DFT results

1. initially bare Cu(111), after adsorbing 4.6 Br per nm², removal of one surface atom as Cu(g), 0.66 nm² cell: RPBE//r2SCAN+rVV10 (remark: not checked against measurements; an upper bound) energy required for removal at the least strongly held site found, any ligands being taken from the surface 3.34 eV
2. HF-covered hydroxylated monoclinic HfO₂(1̄11) (terminal OH 2.3 nm⁻², bridging OH 2.3 nm⁻², HF 4.6 nm⁻²), removal of one surface atom as H2O(g), simulation cell with a 1.31 nm² cross-section parallel to the surface: rev-vdW-DF2//r2SCAN+rVV10 (remark: not checked against measurements; a rebuilt layer, which a real surface needn't reach; an upper bound) energy required for removal at the least strongly held site found, any ligands being taken from the surface 1.18 eV